DFT results

GaGeSb (R-3m, No. 166), (10-11) face, 14.5 Å film by HSE12 → N(E) within ~0.2 eV of E_F 0.196 states/eV per atom
Y4Ga3Au (Cm) by PET-OMAD-S (machine-learned potential) → polycrystalline shear modulus in the Voigt-Reuss-Hill approximation 28.42 GPa, E_VRH 74.94 GPa, max. Γ phonon freq. (computed cell) 206.6 cm-1, polycrystalline Poisson's ratio ν (Hill average) 0.319, aggregate compressional wave velocity V_P 3.954 km/s, shear sound speed (polycrystalline) 2.040 km/s
Pb4SnSSe4 (I4/m) by revTPSS (remark: doubtful: it includes the strain energy of another functional's geometry) → ΔE_f -0.6 eV atom⁻¹
Ru3TaTi2 (Cmmm, No. 65), (010) face, 19.5 Å film by DFT (r2SCAN) → γ_surf 2.5 J m⁻²
Al2In2BAs5 (R3m, No. 160), (11-20) face, 6.0 Å film by MACE-MPA-0 (machine-learned potential) → γ_surf 0.3 J m⁻²
Ni4CaBaGe2 (P-6m2, No. 187), (11-20) face, 8.1 Å film by r2SCAN+rVV10 → E_vac − E_F 3.3 eV
ZnCu2Mg4 (R-3m, No. 166) by PET-OMAD-S (machine-learned potential) (remark: without LO-TO splitting) → top zone-centre optical mode 276 cm-1
Ru7Zr4Si6 (Im-3m, No. 229), Ta_{Zr} defect, 1 in 8 by PET-OMAD-S (machine-learned potential) → substitution energy E_sub 1.1 eV
LaPdCuSn2 (P21/m), (100) surface, 9.1 Å film by hybrid DFT (HSE06) (remark: doubtful: it includes the strain energy of another functional's geometry) → γ_surf 1.1 J m⁻²
SnCr12Si3 (Fm-3, No. 202) by r2SCAN+rVV10 → cell volume per atom 12 Å^3/atom
Co2RhRb2S4 (Fmmm, No. 69), (110) face, 4.9 Å film by DFT-PBEsol → magnetic moment per atom 0.6 μB per atom
Y2ZnIn (Fm-3m) by hybrid DFT (HSE06) (remark: doubtful: it includes the strain energy of another functional's geometry) → ΔE_f -0.5 eV atom⁻¹
Ni2ZrMg, (010) surface slab, about 10 Å thick (on the ordered crystal's own axes), with In for the outermost Mg by HSE12s → E_vac − E_F 4.0 eV
Ni12Co5Fe (Cmmm, No. 65) by MEAM (force field) → bulk elastic modulus 199 GPa
MoW3Ta3 (R3m, No. 160), vanadium-for-molybdenum substitution, 1 in 4 by DFT-PBEsol → N(E) within ~0.4 eV of E_F 0.632 states/eV per atom
Sc6Mg2N (Fm-3m, No. 225), (111) face, 20.9 Å film by GAM → N(E) within ~0.2 eV of E_F 1.178 states/eV per atom